Calculated properties

Task: estimate the DFT-PBE result for HfGeO4 in Cmmm, #65.
Answer: average high-frequency dielectric constant 4.712 and n∞ (orientational average) 2.171

Q: What does DFT-PBE give for Ti3VGe4Si4 in Imm2 (on the lattice of VMo3Ge4Si4)?
A: The theoretical band-gap energy is 0.00 eV.

Q: What does DFT (r2SCAN) give for monoclinic HfO2 in P21/c, #14 ((001) plane strained biaxially by -2.25%, remaining dimensions unchanged) (remark: doubtful)?
A: The harmonic average of the effective mass of holes over crystal directions is 3.606 mₑ and the strain energy per atom is 22.93 meV per atom.

Q: What does LAK give for an ultrathin sheet of ordered SnSe1.5S0.5?
A: The electron affinity χ is 5.23 eV.